First-principles data

crystal; symmetry; system; theory; remark; result
triclinic Ba5Sr4Ca4; P-1; -; r2SCAN+D4; -; density of electronic states g(E) within roughly 0.4 eV on either side of the Fermi level 1.343 states/eV per atom
orthorhombic TaWMo2Se8; Imm2; Nb_{Mo}, substitution level 1/4; DFT-LDA; doubtful: the cells may differ in a second way, such as a distortion that only some of them made, so their differences needn't come from the stated change; density of electronic states g(E) within roughly 0.4 eV on either side of the Fermi level 0.447 states/eV per atom
trigonal Hf2Se3Te; P3m1; -; DFT-LDA; -; density of electronic states g(E) within roughly 0.4 eV on either side of the Fermi level 0.213 states/eV per atom
cubic ReAl12; Im-3; In_{Al}, In doping level: 8.33%; HISS; -; density of electronic states g(E) within roughly 0.4 eV on either side of the Fermi level 0.190 states/eV per atom
Bi2O2Te; I4/mmm; Ga substituting for Bi, 1 in 10; DFT (PBEsol); -; density of electronic states g(E) within roughly 0.4 eV on either side of the Fermi level 0.070 states/eV per atom
monoclinic MgRh2PdB; P2/m; -; v2-sregTM; -; density of electronic states g(E) within roughly 0.4 eV on either side of the Fermi level 0.764 states/eV per atom
rhombohedral La8SnSb3Te4; R-3m; neutral B_{i}, 32-atom host supercell; HSE12s; -; density of electronic states g(E) within roughly 0.4 eV on either side of the Fermi level 0.315 states/eV per atom
monoclinic Hf3Co2Ni4Si6; C2/m; -; DFT (PBEsol); -; "density of electronic states g(E) within roughly 0.4 eV on either side of the Fermi level 0.619 states/eV per atom; spin polarisation of the electronic states near the Fermi level -4.04 %; largest single-site spin moment (m_max) 0.362 Bohr magnetons"
monoclinic Sc4NS; C2/m; Cl_{N}, substitution level 1/6; vdW-DF2; -; density of electronic states g(E) within roughly 0.4 eV on either side of the Fermi level 0.782 states/eV per atom
orthorhombic HfIrGe; Pnma; -; HSE06 hybrid DFT; -; density of electronic states g(E) within roughly 0.4 eV on either side of the Fermi level 0.429 states/eV per atom
TiPt2S2Se4; P-3m1; Cl substituting for Se (site 1 of 2), 1 in 16; optB88-vdW; -; density of electronic states g(E) within roughly 0.4 eV on either side of the Fermi level 0.413 states/eV per atom
Ni6ZnSn; P-6m2; -; r2SCAN meta-GGA; -; "density of electronic states g(E) within roughly 0.4 eV on either side of the Fermi level 0.830 states/eV per atom; spin polarisation of the electronic states near the Fermi level -42.70 %; largest single-site spin moment (m_max) 0.313 Bohr magnetons"
trigonal Ta2NbWS8; P3m1; -; HSE06 hybrid DFT; -; density of electronic states g(E) within roughly 0.4 eV on either side of the Fermi level 0.428 states/eV per atom
tetragonal YCuP; I41md; Ca_{Y}, substitution level 1/10; HSE06 hybrid DFT; -; density of electronic states g(E) within roughly 0.4 eV on either side of the Fermi level 0.318 states/eV per atom
monoclinic Ta2CoSi2; C2/m; Pt_{Co}, substitution level 1/6; HSE06 hybrid DFT; -; density of electronic states g(E) within roughly 0.4 eV on either side of the Fermi level 0.308 states/eV per atom
orthorhombic CaYZn4; Immm; neutral Y_{i}, 24-atom host supercell; GAM; -; density of electronic states g(E) within roughly 0.4 eV on either side of the Fermi level 0.653 states/eV per atom
cubic HfZrAl4; F-43m; W_{Zr}, substitution level 1/4; LAK; -; density of electronic states g(E) within roughly 0.4 eV on either side of the Fermi level 0.382 states/eV per atom
ZrTaSeTe3; P3m1; neutral Te vacancy (site 1 of 3), 24-atom cell; rVV10; -; density of electronic states g(E) within roughly 0.4 eV on either side of the Fermi level 0.411 states/eV per atom
monoclinic Hf3CoSi3; C2/m; -; AM05; doubtful: the average over energy may be far from the value at the Fermi level itself, and can even change the other way; density of electronic states g(E) within roughly 0.4 eV on either side of the Fermi level 0.506 states/eV per atom
cubic LaScAl2; Fm-3m; -; optB88-vdW; -; density of electronic states g(E) within roughly 0.4 eV on either side of the Fermi level 0.554 states/eV per atom
tetragonal Zr2VAuN; P4/mmm; Cr_{V}, Cr doping level: 25%; SOGGA; -; "density of electronic states g(E) within roughly 0.4 eV on either side of the Fermi level 0.651 states/eV per atom; spin polarisation of the electronic states near the Fermi level 1.21 %; total spin magnetic moment of the cell 0.626 Bohr magnetons; largest single-site spin moment (m_max) 0.838 Bohr magnetons"
tetragonal TiTaSn4; I4/mcm; vanadium-for-Ta substitution, substitution level 1/4; r2SCAN meta-GGA; -; density of electronic states g(E) within roughly 0.4 eV on either side of the Fermi level 0.589 states/eV per atom
In5Sn3; P4/mmm; Pb substituting for Sn (site 1 of 2), 16.7% Pb; MS1; -; density of electronic states g(E) within roughly 0.4 eV on either side of the Fermi level 0.476 states/eV per atom
rhombohedral Pb2ZrNbO6; R3m; Ga_{Pb} (site 1 of 2), substitution level 1/8; HSE06 hybrid DFT; -; density of electronic states g(E) within roughly 0.4 eV on either side of the Fermi level 0.259 states/eV per atom
cubic La3CdO4; Pm-3m; P_{O} (next to 6 La), P doping level: 25%; r2SCAN-L; -; density of electronic states g(E) within roughly 0.4 eV on either side of the Fermi level 0.372 states/eV per atom
cubic Sr2FeNbO6 (strontium iron niobate); Fm-3m; -; optPBE-vdW; -; "density of electronic states g(E) within roughly 0.4 eV on either side of the Fermi level 0.221 states/eV per atom; spin polarisation of the electronic states near the Fermi level -4.82 %; largest single-site spin moment (m_max) 3.851 Bohr magnetons"
WTi3O8; Immm; neutral O vacancy (site 1 of 3), 36-atom cell; DFT (PBEsol); -; "density of electronic states g(E) within roughly 0.4 eV on either side of the Fermi level 0.456 states/eV per atom; total spin magnetic moment of the cell 0.000 Bohr magnetons; largest single-site spin moment (m_max) 0.000 Bohr magnetons"
orthorhombic Mg3AlSc2Cd2; Immm; -; r2SCAN-L; -; density of electronic states g(E) within roughly 0.4 eV on either side of the Fermi level 0.501 states/eV per atom
rhombohedral HfZr2MoC4; R3m; Ta_{Mo}, substitution level 1/4; r2SCAN meta-GGA; -; density of electronic states g(E) within roughly 0.4 eV on either side of the Fermi level 0.229 states/eV per atom
tetragonal Hf6VCN6; I4/mmm; F_{N} (site 1 of 3), F doping level: 16.7%; EV93; -; density of electronic states g(E) within roughly 0.4 eV on either side of the Fermi level 0.349 states/eV per atom
Sc3CoAu2; P4/mmm; -; HSE06 hybrid DFT; -; "density of electronic states g(E) within roughly 0.4 eV on either side of the Fermi level 0.495 states/eV per atom; spin polarisation of the electronic states near the Fermi level 3.61 %; largest single-site spin moment (m_max) 1.755 Bohr magnetons"
trigonal VTaCSi; P-3m1; -; DFT-LDA; -; density of electronic states g(E) within roughly 0.4 eV on either side of the Fermi level 0.458 states/eV per atom